Computed values

tetragonal niobium trialuminide (I4/mmm), stoichiometric compound, Al3Ti-type (D0_22) structure
functional: r2SCAN + transition-state theory with r2SCAN vibrations
remark: this method missed its lab check on diffusion in compounds; leaves out a mechanism that could be faster; uses lower magnetic states in which it wasn't relaxed; a lower path may exist
E$_{a}$ of Nb net-transport diffusivity (not tracer) at 300 °C, ⊥ c: 5.04 eV
log10 of the mass-transport (not tracer) diffusion coefficient of Nb in cm²/s at 100 °C in the basal plane: -68.2
log10 of the mass-transport (not tracer) diffusion coefficient of Nb in cm²/s at 300 °C in the basal plane: -44.5
log10 of the mass-transport (not tracer) diffusion coefficient of Nb in cm²/s at 400 °C in the basal plane: -37.9
pre-exponential factor of the net-transport (non-tracer) diffusion coefficient of Nb in the basal plane: 0.6 cm²/s
V$_{a}$ of basal-plane D_Nb (net-transport diffusivity, not tracer): 1.60 atomic volumes

a free-standing (100) film of 5 cation layers cut from monoclinic (P21/c) HfO2, bare
functional: r2SCAN+rVV10
remark: not checked against measurements
average cation Bader charge in cation layer 1 (counted from the surface with the higher vacuum level): 2.57 e
average cation Bader charge in cation layer 2 (counted from the surface with the higher vacuum level): 2.64 e
average cation Bader charge in cation layer 3 (counted from the surface with the higher vacuum level): 2.65 e
average cation Bader charge in cation layer 4 (counted from the surface with the higher vacuum level): 2.63 e
average cation Bader charge in cation layer 5 (counted from the surface with the higher vacuum level): 2.58 e

F on O's site in amorphous In-Zn oxide (In:Zn = 2:1), at an O site originally bonded to In at 2.04 Å, In at 2.05 Å, In at 2.11 Å, Fermi level at the conduction band minimum, against ½F2 and ½O2
functional: DD-PBE0
remark: a learned potential made the glass; not checked against measurements; one site in one model
formation energy in charge state +1: -1.20 eV

shorted parallel-plate capacitor made of (0001)-oriented WZ AlN and (001)-oriented, silicon-terminated CoSi$_{2}$ electrodes, CaF₂-structure CoSi$_{2}$ strained onto a film of 8 cation planes, atomically abrupt contacts, single-domain state
functional: LDA on r2SCAN+rVV10 geometries
remark: the same calculation in HSE06 missed its lab check; an electrode reconstructed
E$_{C}$ − E$_{F}$ at the interface that the polarisation points away from: 1.23 eV
electron barrier Φ$_{e}$ at the interface with positive bound polarization charge: 2.28 eV
hole injection barrier at the electrode from which the polarization points away: 3.12 eV
hole barrier Φ$_{h}$ at the interface with positive bound polarization charge: 2.07 eV

shorted FeCAP made of (001)-oriented Pca21 HfO$_{2}$ and Rh(111) electrodes, 8 cation planes thick, fcc Rh strained to fit the film, abrupt single-domain model, polarization counted from cubic fluorite, planes counted from the interface that the polarization points away from
functional: r2SCAN+rVV10
remark: not checked against measurements; the electrode is strained by up to 5.8%
mean cation Bader charge q$_{Bader}$ in cation plane 7: 2.65 e
mean cation Bader charge q$_{Bader}$ in cation plane 8: 2.44 e

tetragonal Cr$_{5}$B$_{3}$ (I4/mcm), cell and coordinates from the r²SCAN meta-GGA
functional: LAK + Boltzmann transport with a constant mean free path
remark: the same calculation in r2SCAN missed its lab check
295 K Hall concentration (unsigned, from the mean Hall coefficient): 3.98 ×10²² cm⁻³
Hall-effect mobility at 295 K per nm of carrier mean free path: 1.94 cm2/V·s

bixbyite indium oxide, substitutional palladium impurity at the indium site, net charge +1, on the indium lattice site with 6 In–O bonds of 2.18 Å
functional: r²SCAN
remark: such values missed their lab check, which had only other elements
initial-state In 3d core-level shift (CLS) in binding energy vs. pristine bulk, mean over 6 atoms 3.3 Å from the defect centre: 0.37 eV
initial-state In 3d core-level shift (CLS) in binding energy vs. pristine bulk, mean over 4 atoms 3.8 Å from the defect centre: 0.37 eV

amorphous Al$_{2}$O$_{3}$ with 7.2×10¹⁴ OH/cm², reaction OH* + OctPO3H2 → C8H18O3P* + H2O (OctPO3H2 = octylphosphonic acid), slab cell with a surface area of 2.22 nm²
functional: rev-vdW-DF2//r2SCAN+rVV10
remark: not checked against measurements; one patch of a glass that a learned potential made; the path is probably at a poor site; the slab has a lower form
reaction energy including product desorption, relative to the separated reactants, with the surface annealed: -1.17 eV